First-principles data

GaN, substitutional In on the Ga site neighboring substitutional B on the Ga site, charge +1, C1 symmetry, local vibrational mode: the 3rd highest of 9, mostly of atoms other than the defect's B
functional: DFT-r2SCAN
share of the mode's kinetic energy (on an N 1.55 Å from the defect's B): 0.35
share of the mode's kinetic energy (on an N 1.52 Å from the defect's B): 0.26
share of the mode's kinetic energy (on an N 1.51 Å from the defect's B): 0.25
share of the mode's kinetic energy (on the defect's B): 0.07